DFT results

Cr₂ZrO₄ (I4₁/a, no. 88)
functional: r2SCAN+U
density: 5.76 g/cm³
energy above competing phases: 108 meV/atom

ScS₂ (P2/c, no. 13)
functional: r2SCAN
density: 2.72 g/cm³
energy above competing phases: 28 meV/atom
cohesive energy: 5.11 eV/atom